Computed values

Fe5GeRh6 [No. 10] was studied in r2SCAN with spin–orbit coupling, where its magnetic anisotropy constant equals 0.066 MJ/m³ and its magnetic anisotropy energy equals 0.013 meV per magnetic atom.
La3PtCu2In3 [P-62m] was studied in r²SCAN, where its field gradient's asymmetry (La) equals 0.17, its field gradient Vzz (Pt) equals -4.73 ×10²¹ V/m² and its field gradient's asymmetry (Pt) equals 0.00.
orthorhombic BaTiO3(100)/orthorhombic CaSnO3(010) was studied in r2SCAN+rVV10 with HSE06 band edges, where its valence offset (film less substrate) equals 0.72 eV and its conduction offset (film less substrate) equals 0.02 eV.
GeIrO6Sr [No. 163] was studied in r2SCAN with spin–orbit coupling, where its orbital moments (spins along [0.20 0 1], Ir) equals -0.038 μB, its orbital moments (spins along [0.20 0 1], O) equals 0.016 μB, its orbital moments (spins along [1 0 −0.04], Ir) equals 0.000 μB and its orbital moments (spins along [1 0 −0.04], O) equals 0.010 μB.
The 193Ir Mössbauer effect in Co4IrTi5 [No. 123] was studied in r²SCAN, where its quadrupole splitting (Ir) equals -1.81 mm/s, its field gradient Vzz (Ir) equals -11.7 ×10²¹ V/m² and its field gradient's asymmetry (Ir) equals 0.00.
Within r2SCAN+rVV10 with HSE06 band edges, Ba on Cs's site in CsOH·3H2O [P21/c] is found to have a unpaired electrons (charge -1) of 0.00.
the AlAs/In0.1875Al0.8125As0.1875P0.8125 interface grown on GaAs(001) was studied in HSE06 with spin–orbit coupling, where its electron barrier from the first layer into the second equals -0.159 eV.
Zr2IrGa3 [Cm] was studied in r²SCAN, where its field gradient Vzz (Ir) equals 13.7 ×10²¹ V/m², its field gradient's asymmetry (Ir) equals 0.96, its quadrupole coupling size (Ir) equals 270 MHz and its highest NQR line (Ir) equals 154 MHz.
HgNa2O2 [No. 139] was studied in r²SCAN, where its quadrupole coupling size (Hg) equals 734 MHz and its highest NQR line (Hg) equals 367 MHz.
Within r²SCAN, BeSe4Zn3 [No. 121] is found to have a hole polaron mass of 0.74 m_e.
Within r2SCAN with HSE06 band edges, carbon substituting for zirconium in ordered Hf0.5Zr0.5O2 [No. 65] is found to have a transition level above valence band (+4/+1) of 0.83 eV.
Ca2Cr2N3 [C2/m] was studied in r2SCAN with spin–orbit coupling, where its magnetic anisotropy constant equals 0.10 MJ/m³ and its magnetic anisotropy energy equals 0.029 meV per magnetic atom.